{"compound": "Ca1 Ir2 Zn4 (101)", "space_group": "I4/mmm", "system": "d_slab = 8.2 Å", "method": "r2SCAN+SOC", "work function Φ [eV]": 4.75}
{"compound": "In4 N1 P3", "space_group": "R3m", "system": "Pb incorporated on the In sublattice (site 6 of 8), x_Pb = 12.5%", "method": "r2SCAN", "unit cell dimension a [Å]": 4.044, "c [Å]": 80.25, "relative change in volume per atom [%]": 2.537}
{"compound": "As1 La1 S1 Sr1 (11-20)", "space_group": "R3m", "system": "d_slab = 8.6 Å", "method": "MACE-MPA-0+D3(BJ) (machine-learned potential)", "surface energy σ [J/m^2]": 1.13}
{"compound": "MnGaSn", "space_group": "I4/mmm", "system": "(001) surface, 12.2 Å film", "method": "r2SCAN", "remark": "doubtful", "surface energy σ [J/m^2]": 0.70}
{"compound": "C1 Nb2 S1 Te1", "space_group": "P3m1", "system": "two-dimensional (2D) nanosheet, 3L", "method": "r2SCAN+D3(BJ)", "energy of cleavage [J/m^2]": 0.65}
{"compound": "S5 Se5 Sn3 Zr2", "space_group": "P3m1", "system": "neutral Zr vacancy (next to 3 S and 3 Se), supercell of 45 atoms", "method": "r2SCAN+D3(BJ)", "average outward relaxation of the first-neighbor shell around the defect [Å]": -0.230, "greatest distance moved by any host atom [Å]": 0.999}
{"compound": "Se2 Te5 Zn7", "space_group": "Cm", "system": "Br incorporated on the Te sublattice (site 5 of 5), 1 of 15 replaced", "method": "LDA", "calculated maximum gap around the Fermi energy [eV]": 0.380, "calculated occupied-unoccupied gap [eV]": 0.000}
{"compound": "Mo2 Ta3", "space_group": "I4/mmm", "system": "neutral Mo vacancy, supercell of 25 atoms", "method": "r2SCAN", "DOS within ~0.4 eV of E_F [states/eV per atom]": 0.888}
{"compound": "K2 S2 Sc2 Se1 Te1", "space_group": "Cm", "method": "WC", "volume [Å³/atom]": 25.1}
{"compound": "Co2 Ni2 Ru3 (0001)", "space_group": "R-3m", "system": "d_slab = 14.3 Å", "method": "PBEsol", "surface energy σ [J/m^2]": 2.37}
{"compound": "Pb7S5SeTe", "space_group": "Imm2", "system": "neutral Te-on-Pb antisite (site 7 of 7), 28-atom cell, from the pure elements", "method": "r2SCAN", "formation enthalpy [eV]": 2.38}
{"compound": "Ca3 Li4 N6 Si2", "space_group": "C2/m", "system": "neutral N self-interstitial, supercell of 30 atoms", "method": "r2SCAN", "total spin moment per cell [μB]": 1, "highest spin moment of any atom [μB]": 0.247}
{"compound": "Cu1 S2 Se1 Y4", "space_group": "P2/m", "system": "Sc incorporated on the Y sublattice (next to 2 Cu, 3 S and 1 Se), 1 of 16 replaced", "method": "r2SCAN", "unit cell dimension a [Å]": 6.923, "length of lattice vector b [Å]": 3.895, "c [Å]": 6.940, "average bond length at the dopant site (6 nearest neighbors) [Å]": 2.729, "relative change in volume per atom [%]": -1.031}
{"compound": "CoPtNi3", "space_group": "I4mm", "system": "(110) surface, 7.3 Å film", "method": "TM", "work function Φ [eV]": 5.05}
{"compound": "Cd4 Se1 Te4 Zn1 (010)", "space_group": "Cm", "system": "d_slab = 8.9 Å", "method": "MS0", "remark": "doubtful: it includes the strain energy of another functional's geometry", "surface energy σ [J/m^2]": 0.25}
{"compound": "Ni2 P2 U1", "space_group": "I4/mmm", "method": "PBEsol", "unit cell dimension a [Å]": 3.709, "c [Å]": 9.851}
{"compound": "Co2 La2 O5", "space_group": "C2/c", "method": "r2SCAN", "volume [Å³/atom]": 12.9}
{"compound": "Na1 S2 Sc1 (11-20)", "space_group": "R-3m", "system": "d_slab = 5.6 Å", "method": "HSE06", "calculated band gap E_g [eV]": 2.45}
{"compound": "TiCu3", "space_group": "Fm-3m", "method": "r2SCAN", "unit cell dimension a [Å]": 5.873, "density [g cm⁻³]": 7.822, "avg. NN distance r_NN [Å]": 2.543, "avg. distance from Cu to its 8 NNs [Å]": 2.543}
{"compound": "Cu1 Sc1 Sr1 Te3 (010)", "space_group": "P21/m", "system": "d_slab = 10.5 Å", "method": "MS1", "IP [eV]": 4.65}
{"compound": "Fe4 Hf5 Pd1 (101)", "space_group": "P4/mmm", "system": "d_slab = 6.0 Å", "method": "r2SCAN", "work function Φ [eV]": 3.93}
{"compound": "Au1 Ba2 Sb1", "space_group": "P4/mmm", "system": "Sr incorporated on the Ba sublattice, 1 of 16 replaced", "method": "HSE06", "energy of substitution [eV]": 0.16}
{"compound": "Al5 As5 B2 P2", "space_group": "R3m", "system": "In incorporated on the Al sublattice (site 2 of 5), 1 of 15 replaced", "method": "r2SCAN", "unit cell dimension a [Å]": 3.813, "c [Å]": 66.15, "average bond length at the dopant site (4 nearest neighbors) [Å]": 2.546, "relative change in volume per atom [%]": 1.133}
{"compound": "Pt2 Y3 Zn9", "space_group": "C2/m", "system": "neutral Y vacancy (next to 2 Pt and 14 Zn), 28-atom simulation cell, with respect to the elemental phases", "method": "vdW-DF", "remark": "doubtful: it includes the strain energy of another functional's geometry", "formation enthalpy [eV]": 3.06}
{"compound": "S3 Se5 Ta1 W3", "space_group": "Cm", "system": "neutral Ta on the W site (next to 1 S and 5 Se), 24-atom simulation cell, with respect to the elemental phases", "method": "optB88-vdW", "remark": "doubtful: it includes the strain energy of another functional's geometry", "formation enthalpy [eV]": -0.69}
{"compound": "Ce1 Mn1 Si1", "space_group": "P4/nmm", "system": "neutral H at an interstitial site, 24-atom simulation cell, with respect to the elemental phases", "method": "PBEsol", "formation enthalpy [eV]": -0.56}
{"compound": "Co2 Sc2 Si1 (100)", "space_group": "Immm", "system": "d_slab = 7.5 Å", "method": "PBEsol", "calculated band gap E_g [eV]": 0.00}
{"compound": "Hf2 Si4 Ta3 (100)", "space_group": "P21/c", "system": "d_slab = 12.8 Å", "method": "HISS", "calculated band gap E_g [eV]": 0.00}
{"compound": "TlGaF6", "space_group": "R-3", "system": "neutral Tl vacancy, 32-atom cell, from the pure elements", "method": "r2SCAN+rVV10", "formation enthalpy [eV]": 12.23}
{"compound": "GdOs2Si2", "space_group": "I4/mmm", "system": "(100) surface, 4.1 Å film", "method": "PBEsol+SOC", "surface energy σ [J/m^2]": 2.42}
{"compound": "Cd1 Cl6 Na2 Sn1", "space_group": "R3", "system": "I incorporated on the Cl sublattice (site 1 of 2), 1 of 24 replaced", "method": "ωB97X", "calculated maximum gap around the Fermi energy [eV]": 8.417, "calculated occupied-unoccupied gap [eV]": 8.417}
{"compound": "Al1 H1 Ra1 Si1", "space_group": "P3m1", "method": "SCAN0", "calculated band gap E_g [eV]": 2.00}